Calculated properties

Compound  Symmetry  Case  Method  Remark  Isotropic hyperfine coupling constant a_iso for ¹¹⁵In [MHz]  Axial component of the ¹¹⁵In hyperfine tensor, (A∥ − a_iso)/2 [MHz]
bixbyite In₂O₃  Ia3̄  oxygen-site nitrogen adjacent to oxygen-site nitrogen (N_O–N_O), charge +1, spin 1/2, about C2 symmetry, nucleus: In with 4 O at 2.12 to 2.16 Å and 2 N at 2.22 Å, 2.22 Å from the atom with the most spin  hybrid DFT (HSE06)  the isotropic part lacks core polarization  -446  24.7
monoclinic InGaZnO₄  P2/m  oxygen-site selenium (Se_O), Ga and Zn ordered in rows, charge +3, spin 1/2, on the O site with 1 Ga and 3 In at a mean 2.15 Å, about C1 symmetry, nucleus: In with 5 O at 2.08 to 2.25 Å and 1 Se at 2.89 Å, 2.89 Å from the atom with the most spin  PBEsol on HSE06 geometries  this charge is never the stable one; the isotropic part lacks core polarization  46.6  3.47